Computed values

Task: estimate the HISS result for N at an O vacancy near the interface of SiO₂ with the polar faces of 4H-SiC (0.9 Å into a-SiO₂ from interface 1 (a-SiO₂ on Si-face (0001) 4H-SiC)) (remark: one site in one model; one charge is only metastable; its rebonding leaves an atom further out short of a bond; the same calculation in HSE06 missed its lab check).
Answer: +2/+1 CTL referenced to the 4H-SiC VBM -0.15 eV